{"compound": "Ge", "space_group": "Fd-3m, No. 227", "system": "ordered alloy with S substituting for 1 of 16 Ge atoms, neutral Ge15S supercell, space group F-43m, (111)[11-2] shear, all other stress components relaxed", "method": "GGA-PBEsol", "remark": "past the peak, where the crystal may have given way", "true shear stress (at 28.4% shear strain) [GPa]": 2.38}
{"compound": "titanium aluminum carbide (Ti2AlC)", "space_group": "P63/mmc, No. 194", "system": "MAX phase, shear system (0001)[1-100], all other stress components held at zero", "method": "GGA-PBEsol", "true shear stress (at 12.2% shear strain) [GPa]": 9.14, "true shear stress (at 14% shear strain) [GPa]": 6.94}
{"compound": "ruthenium silicide (RuSi)", "space_group": "Pm-3m, No. 221", "system": "under (110)[1-10] shear, all other stress components relaxed", "method": "r²SCAN", "remark": "past the first instability in r2SCAN", "true shear stress (at 14% shear strain) [GPa]": 21.5, "true shear stress (at 15.9% shear strain) [GPa]": 21.9, "true shear stress (at 17.5% shear strain) [GPa]": 21.6, "true shear stress (at 19.2% shear strain) [GPa]": 21.0, "true shear stress (at 21% shear strain) [GPa]": 20.2}
{"compound": "ZrN", "space_group": "Fm-3m", "system": "in shear on (110) along [1-10], other stresses relaxed", "method": "RPBE", "remark": "past the first instability in r2SCAN", "true shear stress (at 14% shear strain) [GPa]": 21.8, "true shear stress (at 17.5% shear strain) [GPa]": 22.4, "true shear stress (at 21% shear strain) [GPa]": 22.1, "true shear stress (at 24.5% shear strain) [GPa]": 20.8}
{"compound": "gallium antimonide (GaSb)", "space_group": "F-43m, No. 216", "system": "shear plane (111), shear direction [11-2], constant isotropic confining pressure 4 GPa, all other stresses relaxed, stress and strain zeroed after pressurization", "method": "GGA-PBEsol", "true shear stress (at 21% shear strain) [GPa]": 2.73, "true shear stress (at 24.5% shear strain) [GPa]": 2.70, "true shear stress (at 28% shear strain) [GPa]": 2.50}
{"compound": "Nb", "space_group": "Im-3m, No. 229", "system": "under (112)[11-1] shear, all other stress components relaxed", "method": "r²SCAN", "remark": "the structure may change to another form before the highest stress", "true shear stress (at 4.4% shear strain) [GPa]": 1.09, "true shear stress (at 5.2% shear strain) [GPa]": 1.41, "true shear stress (at 6.1% shear strain) [GPa]": 1.70, "true shear stress (at 7% shear strain) [GPa]": 1.72, "true shear stress (at 7.9% shear strain) [GPa]": 2.15, "true shear stress (at 8.3% shear strain) [GPa]": 2.31}
{"compound": "GaAs", "space_group": "F-43m", "system": "ordered alloy with P on 1 of 8 As sites, neutral Ga8As7P cell of symmetry F-43m, in shear on (111) along [11-2], other stresses relaxed", "method": "RPBE", "true shear stress (at 1.4% shear strain) [GPa]": 0.47, "true shear stress (at 3.5% shear strain) [GPa]": 1.12, "true shear stress (at 7% shear strain) [GPa]": 2.12, "true shear stress (at 10.5% shear strain) [GPa]": 2.98, "true shear stress (at 14% shear strain) [GPa]": 3.71, "true shear stress (at 17.5% shear strain) [GPa]": 4.31}
{"compound": "TiAl intermetallic", "space_group": "P4/mmm, No. 123", "system": "L1₀, (111)[11-2] shear, other stresses relaxed", "method": "RPBE", "true shear stress (at 1.4% shear strain) [GPa]": 0.70, "true shear stress (at 3.5% shear strain) [GPa]": 1.65, "true shear stress (at 7% shear strain) [GPa]": 2.82, "true shear stress (at 10.5% shear strain) [GPa]": 3.75}
{"compound": "Os", "space_group": "P63/mmc", "system": "in shear on (0001) along [2-1-10], other stresses relaxed", "method": "RPBE", "remark": "past the first instability in r2SCAN", "true shear stress (at 10.5% shear strain) [GPa]": 21.9, "true shear stress (at 12.2% shear strain) [GPa]": 23.5, "true shear stress (at 14% shear strain) [GPa]": 24.5, "true shear stress (at 15.4% shear strain) [GPa]": 24.7, "true shear stress (at 17.5% shear strain) [GPa]": 24.1, "true shear stress (at 21% shear strain) [GPa]": 20.2}
{"compound": "hafnium sulfide (HfS2)", "space_group": "P-3m1, No. 164", "system": "1T, shear along [2-1-10] on (0001), with the other stress components fully relaxed", "method": "r2SCAN+rVV10", "remark": "the indices depend on the axes' setting, which may be turned 180° about c from the usual one", "true shear stress (at 1.4% shear strain) [GPa]": 0.14, "true shear stress (at 3.5% shear strain) [GPa]": 0.33, "true shear stress (at 5.2% shear strain) [GPa]": 0.44, "true shear stress (at 6.1% shear strain) [GPa]": 0.48, "true shear stress (at 7% shear strain) [GPa]": 0.50, "true shear stress (at 8.4% shear strain) [GPa]": 0.52}
{"compound": "SiC", "space_group": "F-43m", "system": "in shear on (110) along [1-10], other stresses relaxed", "method": "r²SCAN", "true shear stress (at 21% shear strain) [GPa]": 25.6, "true shear stress (at 24.5% shear strain) [GPa]": 29.0, "true shear stress (at 28% shear strain) [GPa]": 32.3, "true shear stress (at 31.5% shear strain) [GPa]": 35.7, "true shear stress (at 35% shear strain) [GPa]": 38.6, "true shear stress (at 38.5% shear strain) [GPa]": 40.7}
{"compound": "Ru", "space_group": "Fm-3m, No. 225", "system": "under (111)[1-10] shear, all other stress components relaxed", "method": "r²SCAN", "true shear stress (at 1.4% shear strain) [GPa]": 2.14, "true shear stress (at 3.5% shear strain) [GPa]": 5.28, "true shear stress (at 7% shear strain) [GPa]": 10.9}
{"compound": "ruthenium oxide (RuO2)", "space_group": "P42/mnm, No. 136", "system": "rutile structure, shear on the (010) plane in the [001] direction, remaining stresses relaxed to zero", "method": "r²SCAN", "remark": "run without spin, though a magnetic state lies lower at the highest stress; past the peak, where the crystal may have given way; past the first instability in r2SCAN", "true shear stress (at 27.6% shear strain) [GPa]": 25.5}
{"compound": "AuAl2", "space_group": "Fm-3m", "system": "fluorite-type structure, in shear on (001) along [110], other stresses relaxed", "method": "GGA-PBEsol", "true shear stress (at 1.4% shear strain) [GPa]": 0.69, "true shear stress (at 3.5% shear strain) [GPa]": 1.70, "true shear stress (at 7% shear strain) [GPa]": 3.55, "true shear stress (at 10.5% shear strain) [GPa]": 5.49}
{"compound": "tungsten silicide (W5Si3)", "space_group": "I4/mcm, No. 140", "system": "structure type W5Si3, shear plane (110), shear direction [001], other σij = 0", "method": "RPBE", "true shear stress (at 1.4% shear strain) [GPa]": 1.38, "true shear stress (at 3.5% shear strain) [GPa]": 3.44, "true shear stress (at 7% shear strain) [GPa]": 6.71, "true shear stress (at 10.5% shear strain) [GPa]": 9.53, "true shear stress (at 14% shear strain) [GPa]": 11.5, "true shear stress (at 15.8% shear strain) [GPa]": 11.8}
{"compound": "strontium fluoride (SrF2)", "space_group": "Fm-3m, No. 225", "system": "fluorite phase, (111)[11-2] shear deformation with the remaining strain components free to relax", "method": "r²SCAN", "remark": "past the first instability in r2SCAN", "true shear stress (at 24.5% shear strain) [GPa]": 9.12, "true shear stress (at 28% shear strain) [GPa]": 10.2, "true shear stress (at 31.5% shear strain) [GPa]": 10.7, "true shear stress (at 32.4% shear strain) [GPa]": 10.7, "true shear stress (at 33.2% shear strain) [GPa]": 10.3, "true shear stress (at 35% shear strain) [GPa]": 9.11}
{"compound": "Ti2AlN", "space_group": "P63/mmc", "system": "MAX-phase structure, in shear on (0001) along [1-100], other stresses relaxed", "method": "RPBE", "true shear stress (at 12.7% shear strain) [GPa]": 11.0, "true shear stress (at 13.1% shear strain) [GPa]": 11.0, "true shear stress (at 13.6% shear strain) [GPa]": 10.8, "true shear stress (at 14% shear strain) [GPa]": 10.5, "true shear stress (at 17.5% shear strain) [GPa]": -0.44}
{"compound": "tungsten carbide (WC)", "space_group": "P-6m2, No. 187", "system": "structure type WC, shear plane (11-22), shear direction [11-2-3], other σij = 0", "method": "RPBE", "true shear stress (at 21% shear strain) [GPa]": 48.4, "true shear stress (at 24.5% shear strain) [GPa]": 52.1, "true shear stress (at 28% shear strain) [GPa]": 53.5, "true shear stress (at 31.5% shear strain) [GPa]": 51.7}
{"compound": "Pt", "space_group": "Fm-3m, No. 225", "system": "under (110)[1-10] shear, all other stress components relaxed", "method": "r²SCAN", "remark": "a lower, probably false magnetic state was set aside; sensitive to the electronic smearing", "true shear stress (at 1.4% shear strain) [GPa]": 0.59, "true shear stress (at 3.5% shear strain) [GPa]": 1.43}
{"compound": "TaAl3 intermetallic", "space_group": "I4/mmm, No. 139", "system": "tI8 D0₂₂, shear loading on (001) toward [010], all other stresses relaxed", "method": "GGA-PBEsol", "true shear stress (at 21% shear strain) [GPa]": 16.5}